First-principles data

crystal, symmetry, method, remark, mixing energy relative to NaF and RbF in the Fm-3m structure [meV/atom]
ordered Rb0.25Na0.75F, Pm-3m, AM05, doubtful: the cell and its end members may not have kept one structure, 125.0
RbNaF2, P4/mmm, SCAN, doubtful: it includes the strain energy of another functional's geometry, 168.1